DFT results

- Sn3Ge7Si2 (Cm), +1% biaxial strain in the (010) plane: DFT-PBEsol density of states N(E) averaged over approximately E_F ± 0.4 eV 0.162 states/eV per atom, strain energy 1.816 meV/atom, average in-plane stress (tensile positive) 1.140 GPa